DFT results

Compound  Space group  Case  Theory  Remark  Result  experiment
CaLaAgSe3  Cmcm  neutral Ag-on-La antisite, 36-atom cell  vdW-DF-C09  doubtful: the cell's symmetry or starting geometry may have kept it from a lower structure  computed widest gap near the Fermi level 1.140 eV; computed gap between filled and empty levels 0.050 eV  -
Zr3GaN2  P63/mmc, No. 194  Pb substituting for Ga, site fraction 1/6  HSE06 hybrid DFT  -  density of states within about 0.4 eV of the Fermi level 0.326 states/eV per atom  -
MgNbCo2  -  (110)-oriented film, film thickness ~9 Å  DFT (PBEsol)  -  lattice constant a 4.277 Å; lattice constant b 6.083 Å; mean distance to the nearest neighbour 2.485 Å; height between the outermost atoms 6.786 Å  -
Zr3TaSi2  Fmm2, No. 42  neutral vacant Ta site, 36-atom simulation cell  r2SCAN meta-GGA  -  mean outward shift of the defect site's first shell of neighbours 0.021 Å; largest shift of a host atom 0.087 Å  -
In3PSb2  P-3m1, No. 164  -  PET-MAD-S 1.6 (machine-learned potential)  -  lowest optical phonon at the zone centre (negative if imaginary) 53.54 cm⁻¹  -
Ag2Zn2AlGaTe6  P1, No. 1  -  HSE06 hybrid DFT  -  mean electron mass 0.13 electron masses  -
V2Ru3In  P4/mmm, No. 123  -  r2SCAN meta-GGA  -  density of states within about 0.4 eV of the Fermi level 0.906 states/eV per atom  -
Y6Ni2Li3CuAl6  P-6  -  PBEsol+DMFT  -  largest lasting moment of a d shell in the paramagnet 0.057 μB; largest instantaneous moment of a d shell 0.990 μB; mass enhancement of the quasiparticles 1.030  -
Ca4IrCu  C2/c  -  DFT (PBEsol)  -  density of states within about 0.4 eV of the Fermi level 0.531 states/eV per atom; shear modulus (Hill average) 14.25 GPa; Young's modulus (Hill average) 37.49 GPa; Poisson's ratio (Hill average) 0.316; longitudinal speed of sound in a polycrystal 3.514 km/s; transverse speed of sound in a polycrystal 1.823 km/s  -
Co2AgCu  I4/mmm  (100) surface, 5.3 Å film  HISS  doubtful: the cells may be in different spin or electronic states, so their differences needn't come from the stated change  net moment 1.0 μB per atom  -
InSiTe3  -  Ga substituting for In in a sheet, site fraction 1/6  PET-OMat-S (machine-learned potential)  -  substitution energy 0.4 eV  -
wolframite InTaO4  P2/c  Pt substituting for Ta, 25% Pt  r2SCAN+D3(BJ)-ATM  -  computed widest gap near the Fermi level 2.107 eV; computed gap between filled and empty levels 0.288 eV  -
Ti3NbGe5Si3  P2  neutral Ge vacancy (next to 5 Ge, 2 Nb and 3 Ti), 36-atom cell, from the pure elements  HSE06 hybrid DFT  doubtful: it includes the strain energy of another functional's geometry  defect formation energy 1.8 eV  -
α-WO3  P4/nmm, No. 129  -  r2SCAN meta-GGA  doubtful  lattice constant c 3.950 Å  a = 5.25, c = 3.915 Å (tetragonal, above 700 °C)
BaLa3Sr4Zn2  Amm2, No. 38  -  vdW-DF-cx  doubtful: it includes the strain energy of another functional's geometry  energy of formation 0.0 eV per atom  -
Zr2Ta2NbFe  C2/m  -  r2SCAN meta-GGA  -  density 10.32 g/cm³; mean distance to the nearest neighbour 2.744 Å; lattice constant a 8.774 Å; lattice constant b 5.640 Å; lattice constant c 5.210 Å; β of the conventional cell 120.1 °  -